Calculated properties

gaseous SiCl3Br, name: bromotrichlorosilane by binary-encounter-Bethe (BEB) theory on G0W0 levels//ωB97X-D3(BJ) (remark: not checked against measurements) -> electron-impact ionization rate coefficient (Maxwellian electrons, kT = 2 eV) 2.6e-16 m³/s, electron-impact ionization rate coefficient (Maxwellian electrons, kT = 3 eV) 2.7e-15 m³/s, electron-impact ionization rate coefficient (Maxwellian electrons, kT = 5 eV) 2.1e-14 m³/s, electron-impact ionization rate coefficient (Maxwellian electrons, kT = 10 eV) 1.1e-13 m³/s
gaseous BCl2(hmds), name: (bis(trimethylsilyl)amino)dichloroborane by binary-encounter-Bethe (BEB) theory on G0W0 levels//ωB97X-D3(BJ) (remark: not checked against measurements) -> electron-impact ionization rate coefficient (Maxwellian electrons, kT = 2 eV) 6.7e-16 m³/s, electron-impact ionization rate coefficient (Maxwellian electrons, kT = 3 eV) 6.4e-15 m³/s, electron-impact ionization rate coefficient (Maxwellian electrons, kT = 5 eV) 4.6e-14 m³/s, electron-impact ionization rate coefficient (Maxwellian electrons, kT = 10 eV) 2.5e-13 m³/s
gaseous In(OAc)2, name: bis(acetato)indium by binary-encounter-Bethe (BEB) theory on G0W0 levels//ωB97X-D3(BJ) (remark: not checked against measurements) -> electron-impact ionization rate coefficient (Maxwellian electrons, kT = 2 eV) 3.8e-16 m³/s, electron-impact ionization rate coefficient (Maxwellian electrons, kT = 3 eV) 3.1e-15 m³/s, electron-impact ionization rate coefficient (Maxwellian electrons, kT = 5 eV) 2.1e-14 m³/s, electron-impact ionization rate coefficient (Maxwellian electrons, kT = 10 eV) 1.2e-13 m³/s
gaseous InMe(NiPr2), name: (diisopropylamido)(methyl)indium by binary-encounter-Bethe (BEB) theory on G0W0 levels//ωB97X-D3(BJ) (remark: not checked against measurements) -> electron-impact ionization rate coefficient (Maxwellian electrons, kT = 2 eV) 1.4e-15 m³/s, electron-impact ionization rate coefficient (Maxwellian electrons, kT = 3 eV) 8.2e-15 m³/s, electron-impact ionization rate coefficient (Maxwellian electrons, kT = 5 eV) 4.5e-14 m³/s, electron-impact ionization rate coefficient (Maxwellian electrons, kT = 10 eV) 2.1e-13 m³/s